DFT results

ωB97M-V//ωB97X-D3(BJ) gives the bimolecular gas-phase abstraction step CF3 + SiH(CH3)3 → CHF3 + SiH(CH2)(CH3)2 a ΔH of reaction at 298 K of -21.0 kJ mol⁻¹, a Gibbs free energy of reaction at 100 °C and 1 bar of -25.8 kJ mol⁻¹, a Gibbs free energy of reaction at 200 °C and 1 bar of -26.9 kJ mol⁻¹, a Gibbs free energy of reaction at 300 °C and 1 bar of -28.0 kJ mol⁻¹ and a Gibbs free energy of reaction at 400 °C and 1 bar of -29.0 kJ mol⁻¹.

r2SCAN-D4//ωB97X-D3(BJ) gives the reaction of Ti(NH2)2Cl2 with NH3 to form Ti(NH2)3Cl and HCl in the gas phase (remark: the same calculation in ωB97M-V missed its lab check on transition metals' reaction enthalpies) a ΔH of reaction at 298 K of 83.4 kJ mol⁻¹.

ωB97M-V//ωB97X-D3(BJ) gives the reaction of NbF3I2 with HI to form NbF2I3 and HF in the gas phase (remark: this method missed its lab check on transition metals' reaction enthalpies) a ΔH of reaction at 298 K of 36.6 kJ mol⁻¹, a Gibbs free energy of reaction at 100 °C and 1 bar of 42.5 kJ mol⁻¹, a Gibbs free energy of reaction at 200 °C and 1 bar of 44.2 kJ mol⁻¹, a Gibbs free energy of reaction at 300 °C and 1 bar of 45.9 kJ mol⁻¹ and a Gibbs free energy of reaction at 400 °C and 1 bar of 47.7 kJ mol⁻¹.

r2SCAN-D4//ωB97X-D3(BJ) gives the gas-phase oxidative addition NbCp(CO)3 + Si2H6 → Nb(SiH3)2Cp(CO)3 (remark: the same calculation in ωB97M-V missed its lab check on transition metals' reaction enthalpies) a ΔH of reaction at 298 K of -118.1 kJ mol⁻¹.